Computed values

Formula  Symmetry  Functional  Tuned share of exact exchange at short range [%]  Spread of the Wannier function that it's tuned on [Å²]
Pb3TiO5  Pmm2  an optimally tuned hybrid (PBE-based)  16.3  2.69